| compound | symmetry | case | functional | remark | result |
|---|---|---|---|---|---|
| Ru | Fm-3m | slip by 1/6[11-2] on (111), under 3% tensile strain along the plane's normal, counting the work against that constant stress | RPBE on r²SCAN geometries | not checked against measurements | unstable stacking-fault energy, relaxed only along the normal 418 mJ/m²; γ-surface energy at the full slip vector, atoms relaxed only perpendicular to the slip plane -349 mJ/m² |
| CoAl | Pm-3m | slip by 1/2[1-11] on the (110) plane | DFT (r2SCAN) | not checked against measurements | unstable stacking-fault energy, relaxed only along the normal 1637 mJ/m²; fractional slip displacement at the energy maximum, relaxed only along the plane normal 0.62; peak restoring shear stress from the GSFE curve, normal-only relaxation 18.67 GPa; γ-surface energy at the full slip vector, atoms relaxed only perpendicular to the slip plane 1470 mJ/m² |
| RhAl | Pm-3m | [001](100) slip | PBEsol on r²SCAN geometries | not checked against measurements | unstable stacking-fault energy, relaxed only along the normal 1659 mJ/m² |
| InAs | P63mc | slip by 1/3[-12-10] on the (10-10) plane, d = 2.49 Å between the atomic planes on either side of the cut | LDA on r²SCAN geometries | not checked against measurements | unstable stacking-fault energy, relaxed only along the normal 789 mJ/m² |